First-principles data

Calculations on the hexagonal HfLi₈O₆(101̄0) surface in P6₃cm, #185 with r2SCAN (remark: on (10−10), C next to Li, H to O) yield a CH₄ dissociated-state energy with the fragments next to each other (r2SCAN meta-GGA) of 0.56 eV.
With r2SCAN, we obtain for the hexagonal GaPtTi(0001) surface in P6₃/mmc, #194 (remark: on (0001), C next to Ti, H to Pt) a CH₄ dissociated-state energy with the fragments next to each other (r2SCAN meta-GGA) of 0.18 eV.
Calculations on the orthorhombic Ir₂Mg₂Zn(100) surface in Immm, #71 with r2SCAN (remark: on (100), C next to Mg, H to Ir) yield a CH₄ dissociated-state energy with the fragments next to each other (r2SCAN meta-GGA) of 0.32 eV.
Calculations on the orthorhombic Co₂IrNi(010) surface in Cmcm, #63 with r2SCAN (remark: on (010), C next to Co, H to Ir) yield a CH₄ dissociated-state energy with the fragments next to each other (r2SCAN meta-GGA) of -0.19 eV.